- amorphous In-Ga-Zn oxide (In:Ga:Zn = 1:3:2), O atom (bonded to 2 Ga and 1 Zn; 3.89 Å from the defect) at interstitial H (charge -1; as H on metal; nearest metals Ga at 1.6 Å, Zn at 2.3 Å, Zn at 2.4 Å, Ga at 2.7 Å and Zn at 3.1 Å): r2SCAN meta-GGA (remark: not checked against measurements; a learned potential made the glass; usually not the lowest form at this charge; without the cell's charged background, about 0.2 eV higher per unit of positive charge; with the core hole its sign may differ) initial-state O 1s core-level shift (CLS) from the mean O binding energy in the defect-free film -0.40 eV, O 1s binding energy shift in the initial-state approximation, relative to the same atom without the defect -0.15 eV
- hydroxylated anatase TiO2(001) with 4.7 terminal OH/nm², reaction O-Ti(OiPr)3* → O-Ti(OH)(OiPr)2* + MeCH=CH2 (alkene elimination; following O-H* + Ti(OiPr)4 → O-Ti(OiPr)3* + iPrOH; the grafted Ti is bonded to one O and one OH of the surface), 1.28 nm² simulation cell: r²SCAN+rVV10 (remark: not checked against measurements) E_rxn to fully separated products 1.23 eV, reaction energy to infinitely separated products (best site among those sampled) 0.82 eV, reaction energy with products still adsorbed 0.65 eV, product desorption energy 0.58 eV
- α-cristobalite SiO2(101) with a single-silanol density of 4.9 nm⁻², band of the O-H stretch of OH bonded to Si (one mode per cell) at the reacting site after the step O-HfCl3* + H2 → O-HfHCl2* + HCl (earlier: HfCl4 binds at O-H and loses Cl as HCl), slab model with a cell area of 1.6 nm²: GGA-PBEsol (remark: not checked against measurements; the product may have lower forms; rough, from few k-points) IR band intensity per simulation cell (sum over both field directions parallel to the surface) 800 km/mol
- the reaction Zr(CH3)2Cp2* + H* → Zr(CH3)Cp2* + CH4* on Al-terminated D023-ZrAl3(110): rev-vdW-DF2 (remark: this method puts whole depositions too far uphill) ΔrE for separately adsorbed species -0.92 eV
- α-Al2O3 (R-3c), Mo on Al's site, net spin 1 μB at charge -2 and 0 μB at charge -3: HISS + one-dimensional multiphonon theory with HSE06 coupling (remark: depends on where the coupling is taken; such values missed their lab check badly, and real capture can be far faster) direct nonradiative multiphonon electron capture cross section at room temperature, initial charge state -2 2e-22 cm²
- amorphous In2O3, O atom (bonded to 3 In at 2.04 to 2.11 Å) (the lower in coupling of 2 such), defect-free, quenched sample 7: r²SCAN with semicore states (remark: such values missed their lab check; a learned potential made the glass) ¹⁷O quadrupole coupling constant (C_Q) 5.02 MHz
- W-site Sn at the symmetric tilt grain boundary with (114) boundary plane and [1-10] tilt axis in C11b WSi2, solute swapped for a W atom 1.1 Å from the plane of the boundary, one per 0.82 nm² of boundary area: r2SCAN meta-GGA (remark: not checked against measurements) segregation energy E_seg (zero: solute substituting in bulk WSi2, negative: bound) -2.29 eV
- gaseous SnMeBr3, name: tribromo(methyl)tin: binary-encounter-Bethe (BEB) theory on G0W0 levels//ωB97X-D3(BJ) (remark: not checked against measurements) total EI cross section (100 eV) 18.1 Å², total EI cross section (200 eV) 13.5 Å², total EI cross section (500 eV) 7.50 Å², total EI cross section (1000 eV) 4.45 Å²
- the aqueous equilibrium [Au(C6H5N3)(H2O)]⁺ ⇌ [Au(C6H4N3)(H2O)] + H⁺, ligand, in any protonation state: benzotriazole: ωB97M-V/SMD//B3LYP-D4 with 12 explicit outer waters plus a DLPNO-CCSD(T) correction found without them (remark: the same calculation in ωB97M-V/SMD missed its lab check; the method's mean absolute error on like measurements is 1.9 log units) negative base-10 logarithm of the acid dissociation constant at 25 °C 2.2
- Al(N(CH3)2)2Cp adsorbed on Al/Cu-terminated θ-CuAl2(101): optB88-vdW//rev-vdW-DF2 (remark: the same calculation in rev-vdW-DF2 missed its lab check on binding energies; the surface itself rearranges) ΔG of adsorption at 200 °C and a pressure of 10 Pa, harmonic adsorbate model -0.74 eV, ΔG of adsorption at 300 °C and a pressure of 10 Pa, harmonic adsorbate model -0.40 eV, ΔG of adsorption at 400 °C and a pressure of 10 Pa, harmonic adsorbate model -0.07 eV
- H interstitial close to the Si(001)/Si3N4 interface, 0.4 Å into amorphous Si3N4 from interface 1, bonded to 1 N at charge +1 and to 1 Si at charge -1, EF at the Si VBM, H2 molecule reference: r2SCAN meta-GGA (remark: one site in one model; not checked against measurements) E_form(q = -1) 1.35 eV
- free-standing rutile (P42/mnm) TiO2(110) slab with 6 cation layers, 2×1 lateral cell (38 Å²), no adsorbates, 2 substitutional Lu at Ti sites and 1 V_O, dopants in the subsurface cation layer: one-shot HSE06 on r²SCAN+rVV10 orbitals and geometries (remark: not checked against measurements; the k-mesh can miss a band edge; 4f levels left out) ionization energy of the surface near the dopants 8.62 eV, ionisation potential of the surface furthest from the dopants 8.36 eV